Simulation summary

Cs2Tl2V2O7 in P3m1 by r²SCAN => hole effective mass in the heaviest direction 4.56 m₀, splitting between the top two valence bands at the VBM 0.43 eV, minimum energy separation to the next conduction band for states near the CBM 0.00 eV, smallest energy separation to the next band among states near the valence band maximum 0.02 eV